DFT results

Rb2SSb2SeTe2 (P1); r2SCAN+D3(BJ) (remark: doubtful: it includes the strain energy of another functional's geometry); ΔH_mix relative to Rb2Sb2SSe3 (P1) and Rb2Sb2STe3 (P1): 13.91 meV per atom